{"compound": "adsorbate-free Ru(0001)", "system": "surface Ru atom (bonded to 9 Ru, and to 2 C of the adsorbate; 0.1 Å above the adsorbate-free surface's top heavy atom) beside intact adsorbed hexafluoroacetylacetone (enol), surface coverage 0.99 nm⁻²", "method": "PBEsol ΔSCF on r2SCAN+rVV10 geometries", "remark": "its lab check passed, but had no case like this", "Ru 3d5/2 binding energy (referenced to the Fermi level, calibrated to one measured line) [eV]": 279.72, "ruthenium 3d5/2 core-electron binding energy shift (ΔCEBE) from the same level in the substrate [eV]": -0.28}